Simulation summary

amorphous SiO2 with 4.1 OH per nm², reaction O-H* + (O)2HfCl2* → (O)3HfCl* + HCl (later ligand exchange; following O-H* + HfCl4 → O-HfCl3* + HCl and then O-H* + O-HfCl3* → (O)2HfCl2* + HCl; the grafted Hf is bonded to two O and one OH of the surface), 1.45 nm² cell; r2SCAN+rVV10 (remark: one patch of a glass that a learned potential made); net Bader charge of the reacting O atom at the saddle point -1.53 e; net Bader charge of the reacting H atom at the saddle point 0.37 e; net Bader charge of the reacting Hf atom at the saddle point 2.62 e; net Bader charge of the reacting Cl atom at the saddle point -0.34 e